DFT results

Compound; Space group; Case; Theory; Remark; Result; measured
ordered Sn0.5Si0.5O2; Cmmm; -0.75% biaxial strain parallel to (001); LDA; -; calculated bandgap 2.19 eV; -
Ga4AsP3; P-43m; +1.2% uniaxial strain along [110]; PBE; -; CBM effective mass 0.08 m0; -
indium(III) telluride (In2Te3); Imm2; ε = +3% along [001], all other strain components zero; PBE; doubtful: the gap is so narrow that the bands may be crossed or inverted; calculated E_g^dir 0.179 eV; unstrained In2Te3 (F-43m): smallest direct gap = 1.14 eV (298 K)
Cs4ZnCl6; Im-3m; -; LDA; -; hole effective mass (harmonic mean over directions) 2.485 m0; -
CoPt2Ni; P3m1; -; r2SCAN; -; magnetic moment 0.85 μB per atom; -
NaAu3S2; C2/m; -; PBE; -; "mass density 7.541 g/cc; average distance from each atom to its closest neighbor 2.444 Å; cell parameter a 17.59 Å; unit-cell edge length b 4.464 Å; unit-cell parameter c 8.426 Å; lattice angle β of the conventional cell 115.5 degrees"; -
Nb2CoInS2; Pm; +3% biaxial strain in the (001) plane; PBE; -; "N(E) within ~0.2 eV of E_F 0.510 states/eV per atom; E(ε) − E(0) 10.87 meV atom⁻¹; average in-plane normal stress (+ tensile, − compressive) 3.038 GPa"; -
ordered SnGe1.5Si0.5N4; Cm; uniaxial strain ∥ [001]: -2.4%; PET-OMAD-S (machine-learned potential); -; volume per atom 10.6 Å3/atom; -
YScAlN3; Imm2; -; LDA; -; volume per atom 11.1 Å3/atom; -
1T-PtSe2; P-3m1; -; LDA (VWN); -; "N(E) within ~0.2 eV of E_F 0.258 states/eV per atom; mean Fermi velocity ⟨v_F⟩ 4.660 10⁵ m/s"; -
Rb6MnO4; P63mc; -; PET-OMat-S (machine-learned potential); not the ground state; volume per atom 23.0 Å3/atom; -
ordered W0.5Mo0.5S1.5Se0.5; P3m1; +1.5% biaxial strain parallel to (0001); PBE+D3(BJ); -; "E(ε) − E(0) 6.476 meV atom⁻¹; average in-plane normal stress (+ tensile, − compressive) 3.918 GPa"; -
Sc2Ge2Te5; P-3m1; -; LDA; -; hole effective mass (harmonic mean over directions) 1.060 m0; -
CZTS (Cu2ZnSnS4); I-4; under +1.12% shear between [100] and [001]; LDA; -; "E(ε) − E(0) 0.360 meV atom⁻¹; shear stress 0.546 GPa"; -
BaPbSn2O6; I-42m; -1.5% biaxial strain parallel to (001); PBE; -; "cell parameter a 5.758 Å; unit-cell parameter c 8.518 Å; mass density 7.972 g/cc; average distance from each atom to its closest neighbor 2.209 Å; minimum first-shell distance around O 2.069 Å; distance from O to its farthest first-shell neighbor 2.130 Å"; -
Eu4OCl6; P63mc; -; PBE+U; -; largest atomic spin magnetic moment 6.740 μB; -